Computed values

| Crystal | Symmetry | Case | Functional | Electron affinity χ [eV] |
|---|---|---|---|---|
| NaMoO3F | P21/m | (010) surface, 7.4 Å film | r²SCAN | 4.93 |
| YHOSe | P21/m | (010) surface, 13.8 Å film | HISS | 1.84 |
| (1 0 0) AgIn2NaTe4 surface | I-42m | slab thickness = 12.8 Å | r2SCAN+rVV10 | 4.22 |
| (11-20) F6MoZn surface | R-3 | slab thickness = 5.2 Å | r²SCAN | 4.56 |
| (1 0 0) Al4As3GaP2 surface | Imm2 | slab thickness = 5.9 Å | HSE06 | 4.87 |
| In2GaP2As | Cm | (010) surface, 8.2 Å film | r2SCAN+D3(BJ)-ATM | 3.83 |
| (0 1 0) F8SiZn2 surface | C2/m | slab thickness = 9.7 Å | HISS | 3.70 |
| (1 1 0) HNZr surface | F-43m | slab thickness = 5.3 Å | r²SCAN | 3.31 |
| (11-20) AgLaSeTe surface | R-3m | slab thickness = 11.8 Å | HSE06 | 2.69 |
| (0 1 0) Ga2InN4Sc surface | C2/m | slab thickness = 6.3 Å | HSE06 | 3.70 |
| (0 1 0) CuInSe3Sr surface | P21/m | slab thickness = 10.1 Å | rMS-RPBEl | 3.63 |
| FTl | - | film, in (010) orientation,, t ≈ 9 Å, outermost Tl atoms replaced with K | LDA | 1.32 |